Computed values

r2SCAN molecular dynamics gives one impact of a neutral 25 eV Ar atom on bare Si(111), with adatoms and rest atoms (2×2) (incident along the normal, on a line that passes 1.28 Å from Si 1.3 Å below the top and 1.35 Å from Si 1.8 Å below the top, slab at 0 K) (remark: one trajectory, not a mean) a final KE of the retained atoms (t = 540 fs) of 4.61 eV, an end-of-run PE gain (after 540 fs) of 7.40 eV and a time-integrated power lost through damping to the surrounding solid at the end of the 540 fs trajectory of 9.70 eV.